DFT results

Mo₆Ni₇ (space group R3̄m, #166); HSE06 (remark: doubtful: it includes the strain energy of another functional's geometry); ΔE_f 0.17 eV per atom
A15 triniobium aluminide; PBEsol; volume 17.0 Å^3/atom